DFT results

LuFe4B (space group P6/mmm, no. 191), neutral Lu on the Fe site (12-fold site), relative to the pure elements, supercell of 36 atoms by PBEsol -> E_form 2.38 eV
SrPd4Si2 (space group P42/mnm, no. 136), neutral Pd vacancy, relative to the pure elements, supercell of 28 atoms by r2SCAN+SOC (remark: doubtful: it includes the strain energy of another functional's geometry) -> E_form 1.98 eV
Sr2RuGa (space group R3m, no. 160), neutral Ga on the Ru site, relative to the pure elements, supercell of 28 atoms by MACE-MPA-0 (machine-learned potential) -> E_form -0.62 eV
ordered LaRh2Ga1.5Al0.5 (space group P-4m2, no. 115), neutral Al on the Rh site (site 1 of 3), relative to the pure elements, supercell of 30 atoms by r²SCAN -> E_form 1.26 eV
Zr3PdNi3As4 (space group Pm), neutral Pd-on-Ni antisite (11-fold site), 33-atom cell, from the pure elements by PBEsol -> E_form -0.08 eV
ordered Sn0.125Ge0.875Se0.875Te0.125 (space group Pm, no. 6), neutral Ge vacancy (site 3 of 7), relative to the pure elements, supercell of 32 atoms by MACE-MPA-0 (machine-learned potential) (remark: doubtful: it includes the strain energy of another functional's geometry) -> E_form 0.66 eV
Sc3HfCo4 (space group Pmmm, no. 47), neutral Sc vacancy (8-fold site), relative to the pure elements, supercell of 32 atoms by PET-OMat-S (machine-learned potential) -> E_form 3.06 eV
LaTa2N4 (space group Cmcm, no. 63), neutral Ta vacancy, relative to the pure elements, supercell of 42 atoms by r2SCAN+SOC -> E_form 4.62 eV
Co4ZnGa3 (space group P4/mmm, no. 123), neutral Zn vacancy, relative to the pure elements, supercell of 32 atoms by r²SCAN -> E_form 2.50 eV
ZrV6Sn4 (space group C2/m, no. 12), neutral N interstitial defect, relative to the pure elements, supercell of 33 atoms by SCAN+rVV10 (remark: doubtful: it includes the strain energy of another functional's geometry) -> E_form -2.56 eV
HfZrPtS6 (space group P3m1, no. 156), neutral S vacancy (site 6 of 6), relative to the pure elements, supercell of 36 atoms by BEEF-vdW (remark: doubtful: it includes the strain energy of another functional's geometry) -> E_form 3.51 eV
Co3AlSi5 (space group P-1, no. 2), neutral Al on the Si site (site 2 of 3), relative to the pure elements, supercell of 36 atoms by HSE06 (remark: doubtful: it includes the strain energy of another functional's geometry) -> E_form 0.23 eV
TiRu3Al2 (space group P4/mmm, no. 123), neutral Ru on the Al site, relative to the pure elements, supercell of 24 atoms by HSE06 (remark: doubtful: it includes the strain energy of another functional's geometry) -> E_form 2.36 eV
Ni5GeSi (space group P4/mmm), neutral Ni vacancy (11-fold site), 28-atom cell, from the pure elements by PBEsol -> E_form 1.37 eV
In6P2As3Sb (space group P1, no. 1), neutral P vacancy (site 2 of 2), relative to the pure elements, supercell of 24 atoms by r²SCAN -> E_form 2.54 eV
W2Mo3S9Se, neutral Se-on-S antisite (site 1 of 9) in a sheet, 30-atom cell, from the pure elements by PBEsol -> E_form 0.43 eV